{"compound": "Sr2FeTaO6 (010)", "space_group": "No. 14", "system": "film thickness 8.4 Å", "method": "r2SCAN", "remark": "not the ground state", "electron affinity χ [eV]": 4.40}
{"compound": "CdZn3S2Se2 (010)", "space_group": "No. 8", "system": "film thickness 9.9 Å", "method": "HSE06", "electron affinity χ [eV]": 3.61}
{"compound": "ZnAs2 (001)", "space_group": "No. 96", "system": "film thickness 14.5 Å", "method": "HSE06", "electron affinity χ [eV]": 3.28}
{"compound": "Ga2Al2BAs5 (11-20)", "space_group": "No. 160", "system": "film thickness 7.8 Å", "method": "r²SCAN+rVV10", "electron affinity χ [eV]": 4.18}